Simulation summary

At the DFT (r2SCAN) level, Ti₃Mn₂Al₃ (Immm, no. 71) shows a shear modulus of 66.0 GPa, an E of 162 GPa, a Poisson ratio of 0.22, a density of 4.53 g cm⁻³, a B of 97.0 GPa and a universal anisotropy index A^U of 2.0.
At the r2SCAN+rVV10 shifted to the HSE06 gap level, Na₂PaBr₆ (P3̄1c, no. 163) shows a photon energy at which the direct absorption coefficient reaches 1 μm⁻¹ of 4.60 eV, a theoretical excess of the optical onset over the energy gap of 1.22 eV, a photon energy at which the direct absorption coefficient reaches 10 μm⁻¹ of 4.86 eV, an absorption coefficient at 589 nm from direct transitions of 0.00 per μm and an ideal PCE at 0.5 μm absorber thickness (direct transitions only) of 0.2 %.
At the DFT (r2SCAN) level, Na₃Sc₂AlO₆ (C2/m, no. 12) shows a mean atomic volume of 10.9 A^3/atom.
At the r2SCAN+U shifted to the HSE06 gap level, CoTiTeO6 (P-31c) shows a refractive index for 589 nm light polarised normal to the c axis of 2.27 and a refractive index along the c axis at 589 nm of 2.09.
According to DFT (r2SCAN), RaPb₂BrF₅ (P4/nmm, no. 129) has an electric field gradient Vzz at Ra of -5.55 ×10²¹ V/m², a ηQ(Ra) of 0.00, an electric field gradient Vzz at Br of -3.03 ×10²¹ V/m², a ηQ(Br) of 0.00, a magnitude of CQ(Br) of 22.6 MHz and a frequency of the uppermost Br NQR line of 11.3 MHz.
According to DFT (r2SCAN), LiAgPb₂F₆ (R3̄, no. 148) has an effective mass of conduction electrons within the a–b plane of 0.98 m_e and a me*[001] of 0.82 m_e.
According to r2SCAN+U, CrRhO₄ (I4₁md, no. 109) has a ħω_p (intraband, unscreened) of 2.03 eV, a minimum unscreened plasma energy over polarizations of 1.94 eV, a lowest-energy plasmon of 10.39 eV, a percentage of solar radiation absorbed by an opaque slab of 68 %, a light transmittance τv of a 10 nm layer of 70 % and a hyperbolic spectral bandwidth Δ(ħω) of 0.00 eV.
According to r2SCAN+rVV10, C₁₀H₁₂O₃ (P2₁, no. 4) has an elastic stiffness C11 of 56.1 GPa, an elastic stiffness C12 of 14.8 GPa, an elastic stiffness C13 of 14.0 GPa, an elastic stiffness C22 of 15.5 GPa, an elastic stiffness C23 of 10.0 GPa and an elastic stiffness C33 of 23.2 GPa.
According to DFT (r2SCAN), AgMnTiS₄ (Imma, no. 74) has a theoretical bandgap of 0.00 eV.
At the DFT (r2SCAN) level, Ni₂RhGe (P4/mmm, no. 123) shows a density of states at the Fermi energy of 0.51 per eV per atom.
At the r2SCAN+rVV10 level, K₂MgSnTe₄ (I4̄2m, no. 121) shows an E_hull of 0.0 meV per atom, a cohesive energy (E_coh) of 3.06 eV atom⁻¹, a density of 4.50 g cm⁻³ and a formation energy E_f calculated with spin–orbit coupling (SOC) of -0.907 eV atom⁻¹.
According to r2SCAN+SOC, K₂Na₂CeO₄ (C2/m, no. 12) has a spin splitting of the valence band of 0.00 meV, a linear-in-k valence-band spin-splitting parameter of 0.00 eV Å, a SOC-induced conduction-band spin splitting of 0.00 meV and a spin-splitting coefficient αCB of 0.00 eV Å.
At the DFT (r2SCAN) level, double perovskite Sr₂LuIrO₆ shows a Sr 4d partial density of states at the Fermi level per eV per Sr atom of 0.046, a Lu 5d partial density of states at the Fermi level per eV per Lu atom of 0.086, a Lu 4f partial density of states at the Fermi level per eV per Lu atom of 0.028, an Ir 5d partial density of states at the Fermi level per eV per Ir atom of 1.76 and an O 2p partial density of states at the Fermi level per eV per O atom of 0.19.
At the DFT (r2SCAN) level, 1H-CaAlSi shows a magnitude of CQ(Al) of 3.58 MHz, a frequency of the uppermost Al NQR line of 1.08 MHz, an electric field gradient Vzz at Si of 0.22 ×10²¹ V/m² and a ηQ(Si) of 0.00.
At the DFT (r2SCAN) level, LaFeRu (Imma) shows a mean atoms-in-molecules (AIM) charge on La of 1.15 e, a mean atoms-in-molecules (AIM) charge on Fe of -0.10 e and a mean atoms-in-molecules (AIM) charge on Ru of -1.04 e.
At the hybrid DFT (HSE06) level, CsBSe₃ (Cc, no. 9) shows a theoretical bandgap of 2.64 eV.